Calculated properties

PET-OMAD-S (machine-learned potential) gives W3Ir [Pm-3n] a volume of 15.3 Å³ per atom.
HSE06+BSE gives AlCNSi [P3m1] ((0001) in-plane biaxial strain of +2.4%, no out-of-plane cell relaxation) a refractive index at 589 nm with excitons of 2.538.
PBEsol+D3(BJ) gives Ga3AlPAs3 [Amm2] (-0.75% biaxial strain in the (001) plane) a theoretical band gap of 1.04 eV.
r²SCAN predicts that ReRh2 [Cmcm] (-1% equibiaxial strain in (010)) has a longest distance from Re to its first shell of neighbours of 2.733 Å and a strain normal to the (010) plane of 0.703 %.
DFT-LDA gives B2Nb4SnTe [P-6m2] a volume of 15.9 Å³ per atom.
PET-MAD-S 1.6 (machine-learned potential) gives F6PbRb2Zn [Fm-3m] a volume of 17.4 Å³ per atom.
GGA-PBEsol gives C2TaZr [R3m] a density of states within about 0.2 eV of the Fermi level of 0.476 states/eV per atom, a mean Fermi velocity of 3.605 10⁵ m/s, a Drude plasma energy (mean over directions) of 3.945 eV, a Drude plasma energy (in the basal plane) of 4.367 eV, a Drude plasma energy (along c) of 2.922 eV and a resistivity times mean free path, ρλ (mean over directions) of 12.30 10⁻¹⁶ Ω m².
r²SCAN predicts that SbBN2 [P-4m2] has a density of states within about 0.2 eV of the Fermi level of 0.518 states/eV per atom and a mean Fermi velocity of 4.299 10⁵ m/s.
SOGGA predicts that Li2CoSnO4 [P2/m] has a largest spin moment on one atom of 2.549 μB.
r²SCAN predicts that Hf2PdW [P4/mmm] has a density of states within about 0.2 eV of the Fermi level of 0.632 states/eV per atom and a mean Fermi velocity of 4.762 10⁵ m/s.
r²SCAN predicts that Al3As4Ga2P [R3m] (remark: without LO-TO splitting) has a highest zone-center phonon frequency of 439 cm⁻¹.
GGA-PBEsol gives GaZn3 [R-3m] a resistivity from phonons at 300 K (in the basal plane) of 6.118 μΩ cm, a resistivity from phonons at 300 K (along c) of 8.937 μΩ cm, an electron-phonon coupling constant λ of 0.663 and an electrons' mean free path at 300 K of 10.15 nm.
GGA-PBEsol predicts that Au2Rb2SSe [Amm2] has a highest zone-centre vibration of the computed cell of 328.8 cm⁻¹ and an energy of mixing from RbAuS and RbAuSe in the Cmcm structure of 1.895 meV/atom.
PET-MAD-S 1.6 (machine-learned potential) gives Cd5Mg2STe6 [R3m] ((0001) in-plane biaxial strain of +2.4%, no out-of-plane cell relaxation) (remark: without LO-TO splitting) a highest zone-center phonon frequency of 346 cm⁻¹.
GGA-PBEsol gives WNbC [P-3m1] a volume of 13.0 Å³ per atom.
PET-OMat-S (machine-learned potential) gives N6TaTi2Zr3 [P-3m1] a lowest optical phonon at the zone centre (negative if imaginary) of 79.39 cm⁻¹.
vdW-DF3-opt1 gives BaSrSc4S4Se4 [C222] a volume of 27.7 Å³ per atom.
HSE predicts that Ir2O8TaV [Immm] (+0.5% equibiaxial strain in (001)) has a net magnetic moment of 0.00 μB per atom.
GGA-PBEsol gives GeSi4Sn3 [Cm] (-2% [100] uniaxial strain) a volume of 25.1 Å³ per atom.
GGA-PBEsol gives CaYRh2 [P4/mmm] (remark: doubtful) a density of states within about 0.2 eV of the Fermi level of 0.414 states/eV per atom and a mean Fermi velocity of 6.122 10⁵ m/s.
SevenNet-l3i5 (machine-learned potential) predicts that CSn7 [Pm] (sheared by +5.4% between the [001] and [010] axes) has an energy relative to the unstrained cell of 2.627 meV/atom and a shear stress of 0.507 GPa.
r²SCAN predicts that cubic perovskite Cl3CsMg [Pm-3m] has a mean electron effective mass of 0.37 electron masses.
r²SCAN predicts that RhTa5 [Cmmm] has a density of states within about 0.2 eV of the Fermi level of 0.713 states/eV per atom, a Drude plasma energy (mean over directions) of 5.507 eV and a resistivity times mean free path, ρλ (mean over directions) of 9.580 10⁻¹⁶ Ω m².
r²SCAN predicts that Ag8CuNi [Cmmm] (+3% biaxial strain in the (001) plane, other dimensions held) (remark: without LO-TO splitting) has a highest zone-center phonon frequency of 176 cm⁻¹.
HSE predicts that Lu6TeS12 [R-3] (remark: doubtful) has a theoretical smallest direct gap of 0.366 eV.
GGA-PBEsol predicts that kesterite-type Cu2GeS4Zn (-3% equibiaxial strain in (110)) has a lowest optical phonon at the zone centre (negative if imaginary) of 71.01 cm⁻¹.
HSEsol gives AlGa2La3Si3Sr3 [C2] a volume of 27.5 Å³ per atom.
HSE predicts that AgAu2Ga2 [P-3m1] (remark: doubtful: it relaxed to a cell whose proportions differ from the given one's by over 8%) has a theoretical band gap of 0.00 eV.
HSE predicts that CuTi3 [P4/mmm] has a theoretical band gap of 0.00 eV.
GGA-PBEsol gives Ag3F7Sn [Cm] (under 2 GPa pressure) (remark: doubtful) a lattice constant a of 7.719 Å and a shortest distance from Ag to its first shell of neighbours of 2.301 Å.
PET-MAD-S 1.6 (machine-learned potential) gives Sr2Mg2Zn3AgSi4 [Cm] a formation energy of -0.29 eV per atom.
GGA-PBEsol predicts that Br2Cs2I4NaRh [C2/m] (remark: doubtful) has a hole mass (harmonic mean over directions) of 1.207 m_e.